r²SCAN+rVV10 predicts that Rb<sub>2</sub>W(O<sub>2</sub>)<sub>4</sub> (P2<sub>1</sub>/c, #14) (remark: or more) has a m*<sub>e</sub> along the heaviest axis of 50 m₀.

DFT-r2SCAN predicts that BaPt(AsO<sub>4</sub>)<sub>2</sub> (C2/m, #12) (remark: or more) has a m*<sub>e</sub> along the heaviest axis of 50 m₀ and a highest hole effective mass in any crystal direction of 50 m₀.